DFT results

B₂SbAs (space group Cm), uniaxial strain ∥ [100]: +3% | GGA-PBEsol | directionally averaged hole effective mass (harmonic mean): 0.290 m₀ | strain energy: 10.24 meV/atom | uniaxial normal stress (compression negative): 6.901 GPa
Pt₄NiCuGa₂ (space group P4/mmm) | r²SCAN | electronic DOS in a window of about ±0.2 eV centered on the Fermi energy: 0.509 states/eV per atom
WCu (space group Pmma) | GGA-PBEsol | D_calc: 15.12 g/cm^3 | average nearest-neighbor distance: 2.615 Å | unit-cell parameter a: 4.334 Å | unit-cell parameter b: 2.681 Å | c: 4.675 Å | mean Cu-site bond distance (CN = 12): 2.674 Å
Fe₄CoPd₂Ni (space group I4/mmm) | HSE (remark: doubtful: it includes the strain energy of another functional's geometry) | E_form: -0.2 eV atom⁻¹
Ba3SrNi4O8 (space group Imm2), +0.5% uniaxial strain along [001] | GGA-PBEsol (remark: doubtful: the gap is so narrow that the bands may be inverted) | directionally averaged hole effective mass (harmonic mean): 1.127 m₀
C₁₈H₁₂N₄ (space group P-1), under 1.5 GPa | HSE06+D3(BJ) | electron effective mass: 0.90 m₀
MgSnH₆ (space group R-3) | SevenNet-0 (machine-learned potential) | frequency of the lowest Γ-point optical mode (negative values denote imaginary frequencies): 168.7 cm⁻¹
Zr₃In₂S₆ (space group C2/m), under biaxial strain of -2.25% in the (010) plane, other dimensions fixed | r²SCAN | average nearest-neighbor distance: 2.652 Å | min. S–1NN distance: 2.573 Å | longest center-to-vertex distance in the S coordination polyhedron: 2.597 Å
CaNi₅Se₆ (space group C2/m) | r²SCAN | D_calc: 6.493 g/cm^3 | average nearest-neighbor distance: 2.415 Å | unit-cell parameter a: 6.985 Å | unit-cell parameter b: 10.14 Å | c: 6.365 Å | conventional unit cell angle β: 113.6 °
YPd₂Al (space group P6₃/mmc) | PET-MAD-S 1.6 (machine-learned potential) | stiffness matrix element C44: 40.27 GPa | Poisson's ratio (Voigt–Reuss–Hill average): 0.330 | longitudinal sound velocity v_l (polycrystalline): 4.643 km/s | polycrystalline shear wave velocity: 2.342 km/s | Debye temperature (elastic): 294.3 K
Li₂ScGaSe₂Te₂ (space group P1) | GGA-PBEsol | directionally averaged hole effective mass (harmonic mean): 0.614 m₀
EuHg2 (space group P6/mmm) | MACE-MPA-0 (machine-learned potential) | E_form: -0.5 eV atom⁻¹